Calculated properties

Task: estimate the transition-state theory on r2SCAN+rVV10 result for the reaction O-H* + Ru(EtCp)(NC4H4) → O-Ru(EtCp)* + pyrrole (Ru(EtCp)(NC4H4) = (ethylcyclopentadienyl)(pyrrolyl)ruthenium) at a full inhibitor layer of acetic acid (bound by AcOH + OH* → C2H3O2* + H2O; 3.4 per nm²), less one molecule per cell, on amorphous SiO2 with 4.1 OH per nm² (1.45 nm² cell, gas at 10 Pa) (remark: not checked against measurements; one patch of a glass that a learned potential made; the slab has a lower form; with estimated vibrations).
Answer: log10 of the rate constant of desorption of the gaseous product in s⁻¹ (250 °C) 12.7 and log10 of the reaction probability per collision (250 °C) -10.3

Q: What does r2SCAN+rVV10 give for single potassium adatom on suspended monolayer HfSe2 (1T polytype) without defects (at the transition state for passing through)?
A: The distance from the sheet's mid-plane is 0.65 Å, the Bader charge of K is 0.71 e, the shortest K-Hf distance is 2.78 Å, the shortest K-Se distance is 2.80 Å and the deformation energy of the sheet is 4.24 eV.

Task: estimate the transition-state theory on optB88-vdW//r2SCAN+rVV10 result for the reaction Mo(CO)6 → Mo(CO)5* + CO at a full inhibitor layer of methanesulfonic acid (bound by MeSO3H + OH* → CH3SO3* + H2O; 3.6 per nm²) on amorphous Al2O3 with 7.2 OH per 100 Å² of surface (1.11 nm² cell, gas at 10 Pa) (remark: not checked against measurements; an unconfirmed saddle; one patch of a glass that a learned potential made; the slab has a lower form; with estimated vibrations).
Answer: log10 of the net rate per site in s⁻¹, ignoring competing reactions (150 °C) -25.0, log10 of the net rate per site in s⁻¹, ignoring competing reactions (250 °C) -20.1 and log10 of the net rate per site in s⁻¹, ignoring competing reactions (350 °C) -16.7

Q: What does rev-vdW-DF2 give for atomic carbon on the Si-terminated (011) face of RhSi with the MnP structure (lattice axes b < a < c) (1.58 nm² cell) (remark: not checked against measurements; the surface itself rearranges)?
A: The mean formation energy per adsorbate (10.1 per nm², against CH4(g) and H2(g)) is 2.98 eV.

Q: What does rev-vdW-DF2 give for the band of the bend of SiH bonded to two C and Si (the higher in wavenumber of 2 such; one mode per cell) at the reacting site after the step CH3(g) + H* → CH4(g) (at a surface Si atom) on H-covered 3C-SiC(001)-2×1 (1.5 nm² cell) (remark: the product may have lower forms; less sure, as it couples to atoms that were held)?
A: The harmonic wavenumber is 725 cm-1.

Task: estimate the r2SCAN-D4//ωB97X-D3(BJ) result for the gas-phase dissociative electron attachment e⁻ + Ni(CO)(CNMe) → Ni(CO) + CNMe⁻ (as loosely held pieces) (CNMe: methyl isocyanide) (remark: not checked against measurements).
Answer: thermochemical threshold energy at 0 K 2.45 eV

Task: estimate the r2SCAN+rVV10//rev-vdW-DF2 result for CHCHCCHCHO adsorbed on Cu(111) (remark: the same calculation in rev-vdW-DF2 missed its lab check).
Answer: formation energy (against CH4(g), H2O(g) and H2(g)) 7.59 eV

Q: What does r2SCAN on r2SCAN+rVV10 geometries give for reacted HCOOH (split into CHO2 (on Zr) and H (on O)) on bare monoclinic ZrO2(-111) (coverage 0.75 per nm²) (remark: other products may be lower)?
A: The shift of the vacuum level by the adsorbate (relative to the adsorbate-free surface) is -0.23 eV.